DFT results

According to LDA, the (11-20) surface of MoSiC2 (space group P63mc) (6.1 Å film) has a specific surface energy of 2.23 J/m2.
At the rSCAN level, Au substituting for Fe in BaFe2Al9 (space group P6/mmm) (25% Au) shows a DOS within ~0.4 eV of E_F of 0.334 states/eV per atom.